{"formula": "CsSe4S5", "sg": "P-1", "xc": "DFT (PBEsol)", "average surface energy γ_avg of the Wulff particle [J m-2]": 0.12, "Wulff area fraction of the main facet family [%]": 30, "equilibrium crystal shape (ECS) flatness": 1.16, "crystal elongation from the Wulff construction": 1.65, "formation energy E_f of 5 nm NPs [eV per atom]": -0.148}
{"formula": "CsGa5Th2", "sg": "R-3m", "xc": "r2SCAN+rVV10", "average surface energy γ_avg of the Wulff particle [J m-2]": 0.39, "Wulff area fraction of the main facet family [%]": 74, "equilibrium crystal shape (ECS) flatness": 5.38, "crystal elongation from the Wulff construction": 1, "particle sphericity from the Wulff construction": 0.59, "formation energy E_f of 5 nm NPs [eV per atom]": -0.445}
{"formula": "CuRb2Se4V", "sg": "Fddd", "xc": "r2SCAN+rVV10", "average surface energy γ_avg of the Wulff particle [J m-2]": 0.31, "Wulff area fraction of the main facet family [%]": 45, "equilibrium crystal shape (ECS) flatness": 1.23, "crystal elongation from the Wulff construction": 2.39, "particle sphericity from the Wulff construction": 0.82, "formation energy E_f of 5 nm NPs [eV per atom]": -0.985}
{"formula": "Sc2S3", "sg": "C2/m", "xc": "r2SCAN meta-GGA", "average surface energy γ_avg of the Wulff particle [J m-2]": 0.46, "Wulff area fraction of the main facet family [%]": 45, "equilibrium crystal shape (ECS) flatness": 2.15, "crystal elongation from the Wulff construction": 1.19, "particle sphericity from the Wulff construction": 0.82, "formation energy E_f of 5 nm NPs [eV per atom]": -2.041}
{"formula": "CsN36Y36", "sg": "P4/mmm", "xc": "r2SCAN+rVV10", "average surface energy γ_avg of the Wulff particle [J m-2]": 0.33, "Wulff area fraction of the main facet family [%]": 81, "equilibrium crystal shape (ECS) flatness": 8.59, "crystal elongation from the Wulff construction": 1, "particle sphericity from the Wulff construction": 0.47}
{"formula": "Cs2HfSe3", "sg": "Cmcm", "xc": "r2SCAN+rVV10", "average surface energy γ_avg of the Wulff particle [J m-2]": 0.33, "Wulff area fraction of the main facet family [%]": 23, "equilibrium crystal shape (ECS) flatness": 1.21, "crystal elongation from the Wulff construction": 1.02, "particle sphericity from the Wulff construction": 0.95, "formation energy E_f of 5 nm NPs [eV per atom]": -1.528}
{"formula": "In2KPt2", "sg": "I4/mmm", "case": "face: (0 0 1)", "xc": "r2SCAN+rVV10", "remark": "with most of the surface rearranged", "average surface energy γ_avg of the Wulff particle [J m-2]": 0.63, "Wulff area fraction of the main facet family [%]": 27, "equilibrium crystal shape (ECS) flatness": 1.67, "crystal elongation from the Wulff construction": 1, "particle sphericity from the Wulff construction": 0.92, "formation energy E_f of 5 nm NPs [eV per atom]": -0.184}
{"formula": "Na2O5Si2", "sg": "Pbcm", "xc": "r2SCAN meta-GGA", "average surface energy γ_avg of the Wulff particle [J m-2]": 0.45, "Wulff area fraction of the main facet family [%]": 43, "equilibrium crystal shape (ECS) flatness": 1.05, "crystal elongation from the Wulff construction": 3.64, "particle sphericity from the Wulff construction": 0.71, "formation energy E_f of 5 nm NPs [eV per atom]": -2.647}
{"formula": "InO4Sb", "sg": "P4/m", "case": "face: (1 3 1)", "xc": "DFT (PBEsol)", "average surface energy γ_avg of the Wulff particle [J m-2]": 0.56, "Wulff area fraction of the main facet family [%]": 60, "equilibrium crystal shape (ECS) flatness": 1, "crystal elongation from the Wulff construction": 2.13, "particle sphericity from the Wulff construction": 0.84, "formation energy E_f of 5 nm NPs [eV per atom]": -1.396}
{"formula": "H13Li13Pd10", "sg": "Pmmm", "xc": "r2SCAN meta-GGA", "average surface energy γ_avg of the Wulff particle [J m-2]": 0.41, "Wulff area fraction of the main facet family [%]": 58, "equilibrium crystal shape (ECS) flatness": 2.84, "crystal elongation from the Wulff construction": 1.04, "particle sphericity from the Wulff construction": 0.72, "formation energy E_f of 5 nm NPs [eV per atom]": -0.351}
{"formula": "SrZr4N5", "sg": "C2/m", "xc": "DFT (PBEsol)", "average surface energy γ_avg of the Wulff particle [J m-2]": 1.22, "Wulff area fraction of the main facet family [%]": 63, "equilibrium crystal shape (ECS) flatness": 1.09, "crystal elongation from the Wulff construction": 1.02, "particle sphericity from the Wulff construction": 0.83, "formation energy E_f of 5 nm NPs [eV per atom]": -1.558}
{"formula": "Cs2F6InTl", "sg": "Fm-3m", "xc": "r2SCAN meta-GGA", "average surface energy γ_avg of the Wulff particle [J m-2]": 0.21, "Wulff area fraction of the main facet family [%]": 89, "equilibrium crystal shape (ECS) flatness": 1, "crystal elongation from the Wulff construction": 1, "particle sphericity from the Wulff construction": 0.88, "formation energy E_f of 5 nm NPs [eV per atom]": -2.735}